Calculated properties

At the PET-OMat-S (machine-learned potential) level, CuAu-type InGaP2 (-0.75% [110] uniaxial strain) shows an energy difference ΔE with respect to the unstrained lattice of 0.247 meV per atom and a uniaxial normal stress (compression negative) of -0.467 GPa.
At the LDA level, Janus SnSSe (space group P3m1) shows a m_e* of 0.28 m_0.
According to LDA, intermetallic MnFe2Pt (space group P3m1, no. 156) (at the lattice parameters of MnFe2Co) (remark: doubtful) has a calculated band gap of 0.00 eV.
According to r2SCAN, K2Sr8Si3S5 (space group Fmm2, no. 42) (under an applied pressure of 1.5 GPa) has a cell parameter a of 12.05 Å, a lattice constant b of 15.64 Å, a c-axis lattice parameter of 10.89 Å, a crystallographic density D_x of 3.313 g/cm3, a nearest-neighbor distance averaged over all atoms of 2.829 Å and a distance from strontium to the closest atom in its first coordination shell of 2.732 Å.